the reaction CoCp2* → Co(cyclo[CCHCHCHCH])(Cp)* + H* on Al/Co-terminated CoAl(110) was studied in RPBE//rev-vdW-DF2, where its energy of the transition state relative to the gas-phase reactant equals 0.20 eV.
the aqueous conversion of [Mn(C3H4N2)(H2O)5]²⁺ (octahedral, sextet, ligand bound by 1 ring N, protonated at ring N) to [Mn(C3H4N2)(H2O)4]²⁺ (trigonal bipyramidal, sextet, ligand bound by 1 ring N, protonated at ring N) (balanced by liquid water; ligand, in any protonation state: pyrazole) was studied in r2SCAN-D4/SMD//B3LYP-D4 with no outer waters (remark: not checked against measurements), where its standard Gibbs energy change at 25 °C equals 18.6 kJ/mol.
Within optB88-vdW//rev-vdW-DF2, the BH2N(C(CH3)(NCH(CH3)2))(CH(CH3)2)/Cu(111) adsorption system (remark: the same calculation in rev-vdW-DF2 missed its lab check) is found to have an adsorption energy (negative if bound) of -1.14 eV and a formation energy (against BH3(g), NH3(g), CH4(g) and H2(g)) of 4.05 eV.
Within rev-vdW-DF2, AlF3 adsorbed on the Mo (111) facet is found to have a shortest bond from adsorbate Al to surface Mo of 2.69 Å, a shortest bond from adsorbate F to surface Mo of 2.22 Å and a Al-F bond length within the adsorbate of 1.77 Å.
Within r2SCAN, the point defect Hg_Ga in GaN is found to have a unpaired electrons (charge 0) of 1, a unpaired electrons (charge -1) of 0.0 and a local moment on the Hg atom (charge 0, in its PAW sphere) of 0.08 μB.
Within CCSD(T)//ωB97X-D3(BJ), the gas-phase dissociative ionization e⁻ + TeHPh → TePh⁺ + H + 2 e⁻ (remark: not checked against measurements) is found to have a thermochemical threshold energy at 0 K of 10.62 eV.
Within ωB97M-V//ωB97X-D3(BJ), NH2⁻ formation from gaseous SnH(NH2)3 by electron-induced ion-pair dissociation, leaving SnH(NH2)2⁺ (remark: not checked against measurements) is found to have a thermochemical threshold energy at 0 K of 9.10 eV.
Within a mean-field microkinetic model on r2SCAN+rVV10//rev-vdW-DF2 (worse than guessing on published processes), thermal atomic layer deposition of Rh on the (211) face of rhodium from (η5-cyclopentadienyl)bis(η2-ethene)rhodium and then O3 (doses: 10 Pa for 2 s then 100 Pa for 10 s, with 5 s purges) (remark: this model missed its lab check; every site acts as a step edge in the model; the precursor already loosens a ligand as it lands; the model has no sink for the precursor's carbon, so any that stays limits growth; saturation is unsure, as dense layers rebuild the surface; the slab's lower magnetic state isn't used; self-limited growth; the cycles swing, perhaps falsely, and their mean is taken) is found to have a net Rh growth per cycle (200 °C) of 2.4 atoms/nm².